Calculated properties

We ran DFT (r2SCAN) on a neutral Ta-on-Nb antisite defect (site 1 of 3) in ordered HfTa0.25Nb0.75N2 [No. 6] (32-atom cell, from the pure elements) and found that its defect formation energy is 0.1 eV.

When a neutral Sb-on-P antisite defect (site 3 of 3) in Al2B2P3Sb [No. 160] (32-atom cell) is calculated with DFT (r2SCAN), the mean outward shift of the defect site's first shell of neighbours is 0.240 Å and the largest shift of a host atom is 0.240 Å.

We ran DFT-PBEsol on the (100) surface of Fe2ZnAl [I-4m2] (5.4 Å film) and found that its net moment is 1.1 μB/atom.

When a substitutional Ge impurity at the Fe site in FeLiSi2O6 pyroxene [No. 15] (1 in 4) is calculated with DFT (r2SCAN) (remark: not the ground state; doubtful: two programs disagree under PBEsol), the substitution energy is 0.3 eV.

We ran DFT-PBEsol on a substitutional Mo impurity at the Ta site in Ir2TaTi [No. 123] (1 in 8) and found that its substitution energy is 0.7 eV.

We ran DFT (LDA) on ZnTl2I4 [No. 4] and found that its computed widest gap near the Fermi level is 2.704 eV and its computed gap between filled and empty levels is 2.704 eV.

We ran DFT (r2SCAN) on a neutral Ga-on-Fe antisite defect in GaNiFe2 [No. 123] (32-atom cell) and found that its density of states within about 0.4 eV of the Fermi level is 0.604 states/eV per atom, its spin polarisation near the Fermi level is -45.47 %, its net spin moment of the cell is 38.67 μB and its largest spin moment on one atom is 2.662 μB.

When Cr substituting for Ru in Ru2Al3 [I4/mmm] (1 in 10) is calculated with DFT-PBEsol, the density of states within about 0.4 eV of the Fermi level is 0.305 states/eV per atom, the spin polarisation near the Fermi level is -2.71 %, the net spin moment of the cell is 3.088 μB and the largest spin moment on one atom is 2.614 μB.

We ran DFT (r2SCAN) on HgMgZn2Te4 [Pm] and found that its transverse speed of sound in a polycrystal is 1.794 km/s and its elastic Debye temperature is 189.6 K.

When KGeH3 [P21/m] is calculated with PET-OMat-S+D3(BJ) (machine-learned potential), the volume is 16 Å³/atom.

We ran DFT (r2SCAN) on the ScYLa2(11-20) surface [No. 160] (5.3 Å film) and found that its work function is 2.9 eV.

We ran BLYP on a neutral Co-on-Nb antisite in Sr2CoNbO6 [Fm-3m] (40-atom cell) and found that its net spin moment of the cell is 6 μB and its largest spin moment on one atom is 2.647 μB.

When the GaCuMg4(001) surface [No. 15] (9.5 Å film) is calculated with r2SCAN+SOC, the computed band gap is 0.0 eV.

We ran PET-OMat-S (machine-learned potential) on SrMgAg2In2 [P-3m1] and found that its bulk modulus is 41 GPa.

When Ni substituting for V in A15 V3Pd [Pm-3n] (1 in 24) is calculated with r2SCAN+SOC, the density of states within about 0.4 eV of the Fermi level is 1.203 states/eV per atom.

When a substitutional Ag impurity at the Al site in Al2Ru [No. 139] (1 in 18) is calculated with SCAN (remark: doubtful: it includes the strain energy of another functional's geometry), the substitution energy is 1.9 eV.